Simulation summary

rutile WO2 in P42/mnm
functional: PBE+D3(BJ)-ATM
density of states within about 0.4 eV of the Fermi level: 0.276 states/eV per atom

CoIr in P-3m1, 2 + 2 superlattice
functional: r2SCAN
density of states within about 0.4 eV of the Fermi level: 0.967 states/eV per atom
spin polarisation near the Fermi level: -9.71 %
largest spin moment on one atom: 1.929 μB